DFT results

In₄GaPAs₄(010) (Cm, No. 8), d_slab = 8.4 Å; r²SCAN; valence band maximum below the vacuum level: 5.22 eV
HgPH3 (P21/m), sheet, 3 layers; LDA; valence band maximum below the vacuum level: 4.83 eV
Hg5SeTe4 (Cm), (010) surface, 6.8 Å film; GGA-PBEsol; valence band maximum below the vacuum level: 4.95 eV
RbK₃Na₂As₂(112̄0) (P3m1, No. 156), d_slab = 8.0 Å; r2SCAN+rVV10; valence band maximum below the vacuum level: 2.51 eV
GaAl₂P₂Sb(010) (Cm, No. 8), d_slab = 6.0 Å; GGA-PBEsol; valence band maximum below the vacuum level: 5.34 eV
LaCuO₃(010) (Ama2, No. 40), d_slab = 12.7 Å; r2SCAN+rVV10; valence band maximum below the vacuum level: 4.88 eV
YHOSe(100) (P2₁/m, No. 11), d_slab = 10.3 Å; HISS; valence band maximum below the vacuum level: 6.07 eV
AlB₃P₂As₂(112̄0) (P3m1, No. 156), d_slab = 6.7 Å; HSE; valence band maximum below the vacuum level: 5.60 eV
Bi₅Sb₇, film, in (010) orientation,, t_film ≈ 13 Å, surface ∥ parent {11-20}_hex, P replacing the outermost Sb; r²SCAN; valence band maximum below the vacuum level: 4.62 eV
PbB₂Se₄(100) (I422, No. 97), d_slab = 14.8 Å; r2SCAN+rVV10; valence band maximum below the vacuum level: 5.75 eV
WMo₂S₅Te (Cm, No. 8), two-dimensional crystal, 2-layer slab; MGGAC (remark: doubtful); valence band maximum below the vacuum level: 4.74 eV
Ba2CaS3 (Immm), (001) surface, 13.0 Å film; GGA-PBEsol; valence band maximum below the vacuum level: 3.56 eV
LiPF6 (Fm-3m), (001) surface, 14.6 Å film; HISS; valence band maximum below the vacuum level: 12.47 eV
MgY2HfO6 (P21/c), (010) surface, 5.7 Å film; HISS; valence band maximum below the vacuum level: 7.01 eV
Sn2O3 (C2/m), sheet, 2 layers; rVV10; valence band maximum below the vacuum level: 5.29 eV
ZnMoO₄ (C2/c, No. 15), two-dimensional crystal, 1 monolayer; HISS; valence band maximum below the vacuum level: 9.49 eV
Pb₆Se₅(010) (C2/m, No. 12), d_slab = 12.6 Å; HISS (remark: doubtful: this k-mesh is coarse for a metal); valence band maximum below the vacuum level: 4.55 eV
CuGa2AsSe2 (Cmc21), (100) surface, 11.9 Å film; r2SCAN+D3(BJ)-ATM; valence band maximum below the vacuum level: 4.70 eV
KNa₂P(010) (Pmmn, No. 59), d_slab = 6.4 Å; vdW-DF3-opt2; valence band maximum below the vacuum level: 2.93 eV
PdAg₂F₅(110) (C2/c, No. 15), d_slab = 9.6 Å; HSE; valence band maximum below the vacuum level: 6.15 eV
P₂S₃ (Pmn2₁, No. 31), two-dimensional crystal, 2-layer slab; OFR2; valence band maximum below the vacuum level: 6.03 eV
SnS2 (R-3m), sheet, 3 layers; PBEsol+D3(BJ); valence band maximum below the vacuum level: 6.75 eV [measured: SnS2 (P-3m1): ionisation energy 6.44 eV (single crystal, 300 K, slight surface contamination, possible band bending, XPS)]
GdS₂(001) (P2₁/c, No. 14), d_slab = 3.9 Å; HISS; valence band maximum below the vacuum level: 7.16 eV
In₄Se₃S, two-dimensional crystal; HSE (remark: doubtful); valence band maximum below the vacuum level: 6.60 eV